{"compound": "Cs2P3", "space_group": "Fmmm", "method": "G0W0 with spin-orbit coupling", "calculated band gap [eV]": 2.05}
{"compound": "monoclinic V3GaO9", "space_group": "C2/c", "system": "(1 0 0) slab, on: anion", "method": "r²SCAN+U", "adsorption energy of H on an anion [eV]": -0.81}
{"compound": "monoclinic RuPS", "space_group": "P21/c", "expt.": "density = 6.04 g/cm³ (arsenopyrite type, 298 K, X-ray density)", "method": "r²SCAN+rVV10", "density [g/cm³]": 6.09, "energy above competing phases [meV/atom]": 88, "cohesive energy [eV/atom]": 5.14}
{"compound": "BiSc3S6", "space_group": "P21/m", "method": "r2SCAN meta-GGA", "bulk modulus [GPa]": 74}
{"compound": "orthorhombic MnErSi", "space_group": "Pnma", "method": "r2SCAN meta-GGA", "shear modulus [GPa]": 61, "Young's modulus [GPa]": 148}
{"compound": "monoclinic InHg2AgS4", "space_group": "Cm", "system": "substitutional vanadium on the indium site", "method": "the study of a defect (r²SCAN+rVV10, against HSE06's band edges)", "defect's formation energy in mid-gap, under the growth that favours it [eV]": 0.72}
{"compound": "monoclinic Mn5O8", "space_group": "C2/m", "method": "r²SCAN+U, for its lowest face", "surface energy [J/m²]": 0.87, "ionisation energy of the face [eV]": 4.75}
{"compound": "MgZrN2", "space_group": "I41/amd", "method": "HSE06 hybrid DFT", "calculated band gap [eV]": 1.58}
{"compound": "ZrTc", "space_group": "Pm-3m", "method": "r2SCAN meta-GGA", "density [g/cm³]": 8.92, "energy above competing phases [meV/atom]": -46, "cohesive energy [eV/atom]": 6.37, "states at Fermi level [per eV per atom]": 0.90}
{"compound": "Hf4CO", "space_group": "P21/c", "system": "interstitial H", "method": "GGA-PBEsol", "binding energy of one added H atom [eV]": 0.73, "volume that one added H atom takes up [Å³]": -0.4, "change of the cell's net moment with one H atom added [μB]": 0.00}
{"compound": "cubic Pt6PdLi", "space_group": "Fm-3m", "method": "r2SCAN meta-GGA", "energy of formation [eV/atom]": -0.27}
{"compound": "L21 GaMnIr2", "method": "r2SCAN meta-GGA", "largest atomic moment [μB]": 3.74, "magnetisation [T]": 0.00, "size of the spin polarisation at Fermi level [%]": 0.00, "lead of parallel spins over the best other order [meV per magnetic atom]": -40}